{"compound": "corundum (Al₂O₃)", "system": "germanium substituting for aluminum adjacent to an oxygen interstitial, charge -3, atom: Al with 7 O at 1.83 to 2.35 Å, 1.9 Å from the defect", "method": "PBEsol ΔSCF on r2SCAN geometries", "remark": "such values missed their lab check, which had only other elements", "Al 2p XPS chemical shift relative to the defect-free host [eV]": -0.88}